Simulation summary

When tetragonal B₂FeRh₅Sc₂ (space group P4/mbm) is calculated with r²SCAN, the bulk modulus K is 213 GPa. We ran r²SCAN on hexagonal AlCCrTi (space group P6₃mc) and found that its bulk modulus K is 137 GPa. We ran r²SCAN+rVV10 on MnSeF (space group P3m1) and found that its bulk modulus K is 38 GPa. We ran r²SCAN on tetragonal AlMg₃Ni₄ (space group P4/mmm) and found that its bulk modulus K is 110 GPa. When tetragonal Br₂Fe₂O₅Sr₃ (space group I4/mmm) is calculated with r²SCAN+U+rVV10, the bulk modulus K is 57 GPa. We ran r²SCAN on HfCuAl (space group Imma) and found that its bulk modulus K is 136 GPa. When tetragonal Mg₂TiZr (space group P4mm) is calculated with r²SCAN, the bulk modulus K is 62 GPa. We ran r²SCAN on hexagonal Ti₅Zr (space group P-62m) and found that its bulk modulus K is 111 GPa.